Simulation summary

[TASK] BaCdS2(001) surface (space group Pnma, orthorhombic), 20.7 Å thick: theoretical direct band gap = 2.730 eV
[r²SCAN] Y2Mo2O7 (space group I4_1/amd, tetragonal), oxygen-site carbon (C_O) (next to 4 Y), 1-in-28 replacement: near-Fermi-level density of states (DOS, window half-width ≈ 0.4 eV) = 0.236 states/eV per atom, spin polarization around the Fermi energy = 89.75 %, total spin magnetic moment of the cell = 14 μ_B, largest on-site spin moment = 1.601 μ_B